Simulation summary

[optB88-vdW] TaHfSi₄ [C2/m, monoclinic]: DOS within ~0.4 eV of EF = 0.386 states/eV per atom
[PW91] Ti₂Zr₂HfN₅ [C2/m, monoclinic], neutral hafnium on the zirconium site, 30 atoms per supercell: DOS within ~0.4 eV of EF = 0.371 states/eV per atom
[PBE+D3(BJ)] W₃NbS₄Se₄ [P3m1, trigonal], substitutional phosphorus impurity at the selenium site (site 2 of 4), doped with 25% phosphorus (remark: doubtful: the average over energy may be far from the value at the Fermi level itself, and can even change the other way): DOS within ~0.4 eV of EF = 0.223 states/eV per atom
[PBE] δ-AuSn [P63/mmc], Cu substituting for Au, 6.25% Cu: DOS within ~0.4 eV of EF = 0.344 states/eV per atom
[PBE+D3(BJ)] Sn₃TiSe₈ [C2/m, monoclinic], substitutional antimony impurity at the selenium site (site 3 of 4), doped with 6.25% antimony: DOS within ~0.4 eV of EF = 0.276 states/eV per atom
[PBE] NbWSSe3 [P3m1], neutral W vacancy, 24-atom cell: DOS within ~0.4 eV of EF = 0.683 states/eV per atom
[LDA] NiSi₂ [Fm-3m, cubic], substitutional manganese impurity at the nickel site, on 1 of 8 sublattice sites: DOS within ~0.4 eV of EF = 0.232 states/eV per atom
[PBE] CaF2-type CoSi₂, substitutional arsenic impurity at the silicon site, on 1 of 16 sublattice sites: DOS within ~0.4 eV of EF = 0.344 states/eV per atom
[PBE] CuMgPI [Pmm2, orthorhombic] (remark: doubtful): DOS within ~0.4 eV of EF = 0.411 states/eV per atom
[PBEsol] hexagonal Laves phase Os₂Y, substitutional lanthanum impurity at the yttrium site, on 1 of 12 sublattice sites: DOS within ~0.4 eV of EF = 0.937 states/eV per atom
[r2SCAN] LiBeIrCu [F-43m]: DOS within ~0.4 eV of EF = 0.248 states/eV per atom
[r2SCAN] ZrCo6Ge6 [P6/mmm]: DOS within ~0.4 eV of EF = 0.622 states/eV per atom